DFT results

formula; symmetry; theory; average distance from Cd to its 2 nearest neighbors [angstrom]
CdHgO2; No. 59; r²SCAN+D3(BJ); 2.341